hybrid DFT (HSE06) predicts that the (100) surface plane of Fe₄Pt₄Ni in I4/mmm (thickness t = 12.1 Å) (remark: doubtful: it includes the strain energy of another functional's geometry) has a surface energy σ of 2.09 J m⁻². DFT (r2SCAN) gives the (110) surface plane of RhZn₈ in I4/mmm (thickness t = 11.5 Å) a surface energy σ of 1.19 J m⁻². DFT (r2SCAN) predicts that the (101) surface of Ta5RhPt4 in P4/mmm (8.3 Å film) has a surface energy σ of 2.85 J m⁻². PET-OMat-S (machine-learned potential) gives the (100) surface plane of In₂Ga₂AlN₅ in C2 (thickness t = 14.8 Å) a surface energy σ of 2.50 J m⁻². DFT (PBEsol) predicts that the (100) surface plane of Zr₄NiGa in I422 (thickness t = 13.3 Å) has a surface energy σ of 2.06 J m⁻². hybrid DFT (HSE06) predicts that the (112̄0) surface plane of Zn₄SSe₃ in P3m1 (thickness t = 5.9 Å) has a surface energy σ of 0.36 J m⁻². optB88-vdW gives the (010) surface plane of Nb₃WMo₂ in Cm (thickness t = 9.6 Å) (remark: doubtful: it includes the strain energy of another functional's geometry) a surface energy σ of 3.28 J m⁻². DFT (r2SCAN) predicts that the (110) surface plane of Ca₃PbH₂ in Cmcm (thickness t = 20.8 Å) has a surface energy σ of 0.88 J m⁻².